[r²SCAN+rVV10] GeF4 on the bare copper (111) surface, coverage 1.14 per nm², reacted: split into GeF3 (on Cu) and F (on Cu), 1 Ge-F bond opened (remark: this method missed its lab check; other products may be lower): reactive adsorption energy from the gas (negative if exothermic) = -1.39 eV
[HSE06 ΔSCF on r²SCAN geometries] a-InGaZnO (In:Ga:Zn = 3:1:1), O atom (neighbours Zn at 1.89 Å (which has 3 O), Zn at 1.97 Å (4 O), Zn at 2.04 Å (4 O), Zn at 2.12 Å (4 O); 3.14 Å from the defect) at an O vacancy (charge +2; the missing O was bonded to 1 In and 3 Zn; nearest metals Zn at 2.2 Å, Zn at 2.6 Å, In at 2.7 Å, Zn at 2.7 Å and Zn at 3.3 Å) (remark: not checked against measurements; a learned potential made the glass; without the cell's charged background, about 0.2 eV higher per unit of positive charge): O 1s core-level binding energy shift relative to the O average in the defect-free film = 0.78 eV
[optB88-vdW//rev-vdW-DF2] surface reaction Al(N(CH3)2)F2(ads) → AlF2(ads) + N(CH3)2(ads) on IrAl(110), Al/Ir-terminated (remark: the same calculation in rev-vdW-DF2 missed its lab check): barrier height from the adsorbed reactant to the transition state = 1.00 eV, ETS − E(gas-phase reactant) = -1.73 eV
[transition-state theory on rev-vdW-DF2//r²SCAN+rVV10] clean (001) surface of C54-TiSi2, reaction MoO2Cl2 → MoOCl2* + O* at a full inhibitor layer of pyridine (bound by pyridine → C5H4N* + H*; 3.8 per nm²), 1.57 nm² supercell, gas pressure 10 Pa (remark: not checked against measurements; a lower path may exist; from a constrained structure, not a true saddle; the adsorbed precursor is ionized, so this holds only at about one per cell; the product can fall back, so it assumes a further step that takes 1 s; the rate leaves out the wait in a deeper state, so may be far too fast; the slab has a lower form; the top may be a constrained point on the way into the layer; with estimated vibrations): log10 of the net rate per site in s⁻¹ at 250 °C, for this reaction in the absence of competing ones = 3.2, log10 of the net rate per site in s⁻¹ at 400 °C, for this reaction in the absence of competing ones = -0.6, log10 of the net rate per site in s⁻¹ at 550 °C, for this reaction in the absence of competing ones = -3.0
[HISS] interstitial O in amorphous In-Ga-Zn oxide (In:Ga:Zn = 4:1:1), at a site where it rests at charge 0 as a peroxide ion, with O bonded to Zn at 2.04 Å, In at 2.20 Å, In at 2.46 Å, and O bonded to In at 2.10 Å, In at 2.35 Å (remark: a learned potential made the glass; not checked against measurements, and a related check on crystals missed; one site in one model): (0/−2) transition level below the conduction band = 1.19 eV, (0/−2) transition level above the valence band = 1.81 eV
[binary-encounter-Bethe (BEB) theory on Hartree-Fock orbitals with an ωB97M-V threshold] gaseous GeH2(NMe2)2, name: bis(dimethylamino)germane (remark: not checked against measurements): total electron-impact ionization cross section at 10 eV = 0.410 Å², total electron-impact ionization cross section at 12 eV = 1.04 Å², total electron-impact ionization cross section at 15 eV = 2.60 Å², total electron-impact ionization cross section at 20 eV = 6.69 Å², total electron-impact ionization cross section at 30 eV = 13.0 Å², total electron-impact ionization cross section at 50 eV = 18.3 Å²
[r²SCAN + transition-state theory with r²SCAN vibrations] orthorhombic Rh2Si [Pnma], native rhodium interstitial (remark: this method missed its lab check on diffusion in compounds): lg D of the migrating defect in the [100] direction (a axis), D in cm² s⁻¹, 300 °C = -6.8
[rev-vdW-DF2//r²SCAN+rVV10] amorphous Al2O3 film surface with an areal OH density of 7.2/nm², reaction O-H* + Mo(MeCp)(CO)2(NO) → O-Mo(CO)2(NO)* + MeCpH (Mo(MeCp)(CO)2(NO) = dicarbonyl(methylcyclopentadienyl)(nitrosyl)molybdenum) at a full inhibitor layer of (dimethylamino)trimethylsilane (bound by SiMe3(NMe2) + H* → SiC3H9* + C2H7N; 2.7 per nm²), less one molecule per cell,, 1.11 nm² supercell (remark: not checked against measurements; one patch of a glass that a learned potential made; the slab has a lower form): ΔE, separated reactants → adsorbed products = 0.51 eV, ΔE, separated reactants → separated products = 0.99 eV
[r²SCAN-D4//ωB97X-D3(BJ)] gas-phase dissociative electron attachment e⁻ + HfCl3(NEtMe) → HfCl2(NEtMe)⁻ + Cl (remark: not checked against measurements): Eth (thermochemical, 0 K) = 4.69 eV
[ωB97M-V//ωB97X-D3(BJ)] the gas-phase dissociation AlHBr⁺ → AlBr⁺ + H (remark: not checked against measurements): D(0 K) = 3.24 eV
[DFT (PBEsol)] Al3Hf [I4/mmm], Al-Hf divacancy, D022 structure (remark: the same calculation in r2SCAN missed its lab check on diffusion in compounds): activation energy for migration within the ab plane = 1.31 eV, activation energy for diffusion in the basal plane (formation + migration), stoichiometric crystal at 300 °C = 5.17 eV
[r²SCAN-D4//ωB97X-D3(BJ)] cleavage of the AsH–vinyl bond upon electron attachment to the isolated molecule to give the AsH⁻ anion and C2H3 (remark: not checked against measurements): Eth (thermochemical, 0 K) = 1.88 eV
[B2GP-PLYP-D3(BJ)//ωB97X-D3(BJ)] gas-phase dissociative electron attachment e⁻ + GaCl2(SMe) → GaCl(SMe) + Cl⁻ (remark: not checked against measurements): Eth (thermochemical, 0 K) = 0.69 eV
[scalar-relativistic PBE0] an isolated pair of neutral Ir and Hg atoms, lowest electronic state found, head-on collision, by centre-of-mass energy (remark: not checked against measurements): r_min(E = 300 eV) = 1.033 angstrom, r_min(E = 1000 eV) = 0.788 angstrom, r_min(E = 3000 eV) = 0.594 angstrom
[r2SCAN meta-GGA] zinc-blende GaP [F-43m], Sn on P's site, charge -1: diagonal element of the isotropic on-site force-constant matrix of Sn = 13.8 eV/Å²
[r2SCAN meta-GGA] cubic Pt [Fm-3m], under [110] uniaxial tensile stress (remark: a lower, probably false magnetic state was set aside): interatomic distance for the most elongated Pt–Pt neighbor pair under 0% tensile strain = 2.786 angstrom, interatomic distance for the most elongated Pt–Pt neighbor pair under 1% tensile strain = 2.814 angstrom, interatomic distance for the most elongated Pt–Pt neighbor pair under 1.75% tensile strain = 2.835 angstrom, interatomic distance for the most elongated Pt–Pt neighbor pair under 2.1% tensile strain = 2.845 angstrom, interatomic distance for the most elongated Pt–Pt neighbor pair under 2.5% tensile strain = 2.855 angstrom, interatomic distance for the most elongated Pt–Pt neighbor pair under 3% tensile strain = 2.869 angstrom
[rev-vdW-DF2] HCOOH adsorbed on Mo(110) precovered with 2.3 (Cp) per nm², 1.75 nm² cell (remark: this method missed its lab check on clean surfaces): energy of adsorption (negative = exothermic) = -1.61 eV
[a collision-limit estimate on PBE0-D3(BJ)] gas-phase reaction SbH2(NEtMe) → SbH2 + NEtMe (remark: not checked against measurements): log10 of the upper limit to the high-pressure-limit rate constant (s⁻¹) at 200 °C = -2.2, log10 of the upper limit to the high-pressure-limit rate constant (s⁻¹) at 300 °C = 1.4, log10 of the upper limit to the high-pressure-limit rate constant (s⁻¹) at 400 °C = 4.0
[ωB97M(2)//PBE0-D3(BJ)] gas-phase reaction cyclo[CH2CHCHCH2CHCHCHCH] → cyclo[CHCHCHCHCHCHCHCH] + H2 (remark: not checked against measurements): reaction enthalpy at 298 K = 98.5 kJ mol⁻¹
[r2SCAN meta-GGA] near-interfacial O_i defect in a SiO2/Si3N4 stack, 0.5 Å into the amorphous Si3N4 from interface 1, bonded to 2 Si at charge +1, bonded to 2 Si at charge -2, Fermi level at the VBM of amorphous Si3N4, against O2 molecules (remark: one site in one model; the defect moves or rebonds away from this site; its depth differs with its charge; not checked against measurements): formation energy, charge state -1 = -0.22 eV
[transition-state theory on HSE06-D3(BJ)//r²SCAN+rVV10 with a CCSD(T) cluster correction] (101)-oriented alpha-cristobalite SiO2 with a silanol number of 4.9 OH/nm2 (all single silanols), reaction O-H* + NbCl5 → O-NbCl4* + HCl (first ligand exchange), 1.63 nm² supercell (remark: r2SCAN+rVV10 missed its lab check on barriers): log10 reaction rate (s⁻¹ per free site, from the gas, 1 Torr, 300 °C) = 4.4, log10 reaction rate (s⁻¹ per free site, from the gas, 1 Torr, 400 °C) = 3.7, common logarithm of the rate coefficient in s⁻¹ for reaction from the adsorbed state at T = 100 °C = 5.0, common logarithm of the rate coefficient in s⁻¹ for reaction from the adsorbed state at T = 200 °C = 6.6, common logarithm of the rate coefficient in s⁻¹ for reaction from the adsorbed state at T = 300 °C = 7.6, common logarithm of the rate coefficient in s⁻¹ for reaction from the adsorbed state at T = 400 °C = 8.3
[ωB97X-D3(BJ)] gaseous ZrF3(NH2), name: amidotrifluorozirconium: stockholder (Hirshfeld) charge on Zr = 0.97 e, per-atom F Hirshfeld charge = -0.28 e, total Hirshfeld charge of the coordinated NH2 group = -0.14 e
[HISS] Ti replacing Zn, plus added H, near the interface of an amorphous HfO2 layer on amorphous InGaZn4O7, d_int = 2.0 Å (in a-InGaZn4O7, from interface #1) (remark: one site in one model; an unsure charge correction; not checked against measurements): energy required to remove the H atom to a free atom, with the Fermi level at the VBM of amorphous InGaZn4O7 = 6.02 eV, hydrogen binding energy (positive when bound, relative to the free atom) for a midgap Fermi level in amorphous InGaZn4O7 = 4.33 eV, binding energy of H relative to a free H atom (positive if bound), Fermi level at the CBM of amorphous InGaZn4O7 = 2.63 eV
[r2SCAN meta-GGA] GaN, defect pair of a silicon dopant on a gallium site and an iron dopant on a gallium site, charge +1, C1 symmetry, local vibrational mode: the 4th highest of 7, mainly a stretch of N-Si (remark: may lie within the host's longitudinal optical band): harmonic frequency ω = 762 1/cm, ω_harm (defect ²⁸Si → ³⁰Si) = 758 1/cm
[HSE06 hybrid DFT] cubic BN [F-43m], nitrogen-site vacancy, charge: 0 e, spin state: S = 1/2, approximate point group: -42m (D2d): summed spin population Σρ(B) = 0.85 electrons, summed spin population Σρ(N) = 0.15 electrons
[r²SCAN with HSE06 band edges] C-type O3Y2, interstitial zinc atom (remark: a lower state may be missing): ZPL for capture of a valence-band hole (initial charge state 0) = 3.92 eV, lattice reorganization energy λ (h⁺ capture, initial q = 0) = 1.15 eV, average phonon energy ⟨ħω⟩ for hole trapping at a defect of charge 0 = 59 meV, lower-bound Huang-Rhys factor for capture of a hole by the defect with charge 0 = 19.7, classical activation barrier to radiationless hole capture at a centre of charge 0 = 1.66 eV, PL band width W(300 K) for hole capture by the 0 state = 0.68 eV
[LAK on r²SCAN geometries] a-GaZnO (Ga:Zn = 5:1), O atom (bonded to 3 Ga; to 4 Ga without the defect; 2.34 Å from the defect) at an O vacancy holding one H (charge +1; as H on metal; the missing O was bonded to 2 Ga and 2 Zn; nearest metals Ga at 1.9 Å, Zn at 2.0 Å, Zn at 2.3 Å, Ga at 2.4 Å and Ga at 3.2 Å) (remark: such values missed their lab check; a learned potential made the glass): oxygen-17 quadrupolar coupling C_Q = 5.26 MHz
[harmonic transition-state theory on r²SCAN+rVV10//rev-vdW-DF2] elementary step AlH(CH3)2Cl* + Ti(CH3)Cl2* → Ti(CH3)2Cl2* + AlH(CH3)Cl* on the Al-terminated (110) surface of γ-TiAl (remark: the same calculation in rev-vdW-DF2 missed its lab check on barriers; close to its periodic image, so may depend on the cell's size; a lower path, on which other bonds change too, may exist; the barrier may be far too high, as the path may not begin at the reactant's lowest pose; only an estimate, as no saddle converged; the slab's lower magnetic state isn't used): base-10 logarithm of the per-site reverse rate constant in s⁻¹ at 300 °C and unit coverages = 2.6
[r²SCAN+rVV10] biaxially strained (+1.5%) clean Si(001)-(2×1), reaction Ge2H6(g) → GeH3* + GeH3* (dissociative adsorption; the two halves go to facing atoms of two dimer rows) at whichever two nearby dimer atoms give the lowest path (bare Si and bare Si), 2.44 nm² surface cell (remark: the path was followed in a higher electronic state): change in zero-point energy from the separated reactants to the product = 0.05 eV
[CCSD(T)//ωB97X-D3(BJ)] gaseous RhOF, name: fluorooxorhodium (remark: not checked against measurements): first adiabatic ionization energy = 10.12 eV, VEA = 2.58 eV, adiabatic electron affinity (EA_a) = 2.73 eV, vertical detachment energy (VDE) of the anion = 2.87 eV
[LAK ΔSCF on r²SCAN geometries] amorphous form of InGaZnO4, Ga atom (with a share of the trapped electrons; neighbours O at 1.89, 1.90 and 1.91 Å; nearest metal Zn at 2.46 Å; 2.65 Å from the defect) at interstitial H (charge -1; as a hydroxyl; nearest metals In at 2.6 Å, Zn at 2.6 Å, Ga at 2.7 Å, In at 2.7 Å and In at 2.7 Å) (remark: not checked against measurements; a learned potential made the glass; metals trap two of the electrons, and in HSE06 such forms are almost never as stable as charge +1; without the cell's charged background, about 0.2 eV higher per unit of positive charge): Ga 2p core-level binding energy shift relative to the Ga average in the defect-free film = -0.43 eV
[r²SCAN+rVV10] amorphous SiBCN with 8% H (modelled as Si28B24N54C8H10), reaction B-N + H2O → B-OH + H-N of one molecule with one B-N bond, at one 1.46 Å bond picked for a low transition state, with the attacked B bonded to 2 N and 1 C, and the leaving N to 1 B and 2 Si at angles of 109° and 114° to the bond, with the molecule beside it, before it reacts (remark: the glass is a bond-switching model): B–N distance (attacked atom to leaving atom) = 1.48 angstrom, r(B_attacked–O_molecule) = 3.33 angstrom, interatomic distance between the reacting molecule's O and the migrating H = 0.97 angstrom, distance between the leaving N and the transferred H = 3.41 angstrom